At the v2-sregTM level, an isolated sheet of SnMoS3Se in C2/m, monoclinic (2L) shows a calculated E_g of 0.00 eV.

At the DFT (r2SCAN) level, Co substituting for Nb in δ′-NbN in P63/mmc (1 in 24) shows a cell parameter a of 2.968 Å, a unit cell dimension c of 5.558 Å, an average nearest-neighbor distance at the 6-coordinate dopant site of 2.222 Å and a volume change per atom of -0.528 %.

According to hybrid DFT (HSE06), the point defect Cd_Cu in Cu2SiS3 in Cmc2_1, orthorhombic (on 1 of 12 sublattice sites) has a cell parameter a of 6.453 Å, a lattice parameter b of 11.04 Å, a unit cell dimension c of 6.166 Å, an average nearest-neighbor distance at the 4-coordinate dopant site of 2.534 Å and a volume change per atom of 2.454 %.

At the hybrid DFT (HSE06) level, Sn substituting for Ge in Y4Ir7Ge6 in Im-3m (16.7% Sn) shows an electronic DOS in a window of about ±0.4 eV centered on the Fermi energy of 0.273 states/eV per atom.

According to DFT (r2SCAN), the point defect N_O in Ba2SrRuO6 in R-3, rhombohedral (on 1 of 24 sublattice sites) (remark: not the ground state) has an electronic DOS in a window of about ±0.4 eV centered on the Fermi energy of 0.296 states/eV per atom, a spin polarization near the Fermi level of 94.09 %, a net spin magnetization integrated over the cell of 7 μ_B and a largest local magnetic moment (spin contribution) of 1.257 μ_B.

At the SG4 level, Zr2FeSi2 in C2/m, monoclinic shows an electronic DOS in a window of about ±0.2 eV centered on the Fermi energy of 0.558 states/eV per atom.

At the DFT (r2SCAN) level, CaPd2Sn in P6_3/mmc, hexagonal shows a cell parameter a of 4.566 Å and a unit cell dimension c of 9.208 Å.

According to SevenNet-0 (machine-learned potential), PbGe3Si4C4Sn4 in C2 has an enthalpy of formation of 0.46 eV per atom.